[r2SCAN+D4] FrCuO (space group Cmcm): volume per atom = 27 Å³/atom
[GFN1-xTB (tight binding)] GeC (space group P42/mnm): volume per atom = 13 Å³/atom
[vdW-DF2] Sr4SnS5 (space group I4/m): volume per atom = 29 Å³/atom
[DFT-PBEsol] Zn3TlInSe6 (space group R3): volume per atom = 25 Å³/atom
[MS-PBEl] Al4GaN3As2 (space group P1): volume per atom = 15 Å³/atom
[DFT-r2SCAN] Mg2TiSiN4 (space group Pmn2_1): volume per atom = 11 Å³/atom
[DFT-HSE06] PtZnAg7 (space group Imm2): volume per atom = 17 Å³/atom
[MACE-MPA-0 (machine-learned potential)] In3AlP2As2 (space group Cmm2): volume per atom = 26 Å³/atom